Simulation summary

When Rh(MeCp)(chd) adsorbed on Rh(111) precovered with 7.6 CO per nm² (1.57 nm² cell, chd: 1,3-cyclohexadiene) is calculated with rev-vdW-DF2, the d(C_ads–Rh_surf), shortest is 2.27 Å, the longest intra-adsorbate Rh-C bond length is 2.39 Å and the longest C-C bond length in the adsorbate is 1.54 Å.